First-principles data

At the PBEsol level, zincblende InAs (F-43m, cubic) ((111) biaxial strain, ε_∥ = +2.4%, ε_⊥ = 0) shows an E(ε) − E(0) of 12.54 meV/atom and a mean biaxial stress (tension positive) of 2.856 GPa.
According to LDA, rutile SnO2 (uniaxial strain ε = +1.5% along [001]) has an E(ε) − E(0) of 2.531 meV/atom and a uniaxial stress (tension positive) of 4.654 GPa.
At the PBE level, monoclinic ordered Ta1.5Nb0.5O5 (Pm, monoclinic) (uniaxial strain ε = +1% along [001]) shows an E(ε) − E(0) of 0.927 meV/atom and a uniaxial stress (tension positive) of 2.299 GPa.
At the SevenNet-0 (machine-learned potential) level, rhombohedral Sb (R-3m, rhombohedral) (biaxially strained by -2% in the (0001) plane) shows an E(ε) − E(0) of 5.036 meV/atom and a mean biaxial stress (tension positive) of -1.285 GPa.
According to PBEsol, trigonal ZrTaW4N6 (P3m1, trigonal) (biaxially strained by +1.5% in the (0001) plane) (remark: doubtful) has an E(ε) − E(0) of 8.299 meV/atom.
At the PET-MAD-S 1.6 (machine-learned potential) level, spinel Co3S4 (biaxially strained by -2% in the (001) plane) shows an E(ε) − E(0) of 9.440 meV/atom and a mean biaxial stress (tension positive) of -5.565 GPa.
According to PET-OMAD-S (machine-learned potential), tetragonal ordered Cd0.5Hg0.5Se (P-4m2, tetragonal) (biaxially strained by -1% in the (001) plane) has an E(ε) − E(0) of 0.704 meV/atom and a mean biaxial stress (tension positive) of -0.393 GPa.
At the PBEsol level, 2H delafossite CuAlO2 ((0001) biaxial strain, ε_∥ = +2%, ε_⊥ = 0) shows an E(ε) − E(0) of 7.651 meV/atom.
At the PBEsol level, marcasite-type RuAs2 (biaxially strained by +1.6% in the (001) plane) shows an E(ε) − E(0) of 10.69 meV/atom and a mean biaxial stress (tension positive) of 6.487 GPa.
According to MACE-MPA-0 (machine-learned potential), orthorhombic Ta3Al5 (Pmmm, orthorhombic) (biaxially strained by -1.2% in the (010) plane) has an E(ε) − E(0) of 3.399 meV/atom and a mean biaxial stress (tension positive) of -2.913 GPa.
At the RPBE level, HfTiO4 (Pnc2) (+2.4% biaxial strain in the (001) plane) shows an E(ε) − E(0) of 13.20 meV/atom and a mean biaxial stress (tension positive) of 7.633 GPa.
According to MACE-MPA-0+D3(BJ) (machine-learned potential), trigonal ordered In0.75Ga0.25Se (P3m1, trigonal) ([1-100]–[0001] shear strain: +5.4%) has an E(ε) − E(0) of 2.332 meV/atom and a stress in shear of 0.442 GPa.